Simulation summary

GGA-PBEsol predicts that the (110) surface plane of zinc-blende BiIn (9.7 Å thick film) has an ionization potential (IP) of 4.18 eV.
r²SCAN+rVV10 gives a sheet of Al2SeTe (R3m, #160) (3 monolayers) (remark: doubtful) an ionization potential (IP) of 5.14 eV.
r²SCAN gives a (001) film of N5Ta3 (film thickness ~10 Å) an ionization potential (IP) of 4.84 eV.
rev-vdW-DF2 predicts that a sheet of AsB (P6_3/mmc, #194) (1L nanosheet) has an ionization potential (IP) of 5.06 eV.
GGA-PBEsol gives the (001) surface plane of AgF4Li (P2_1/c, #14) (8.1 Å thick film) an ionization potential (IP) of 8.78 eV.
GGA-PBEsol predicts that the (11-20) surface plane of AlInPSb (R3m, #160) (6.3 Å thick film) has an ionization potential (IP) of 4.90 eV.
PBEsol+D3(BJ) predicts that the (11-20) surface plane of GaInO4Zn (R3m, #160) (5.0 Å thick film) has an ionization potential (IP) of 5.83 eV.
GGA-PBE gives the (010) surface plane of Cd2STe2Zn (Cm, #8) (4.4 Å thick film) an ionization potential (IP) of 5.60 eV.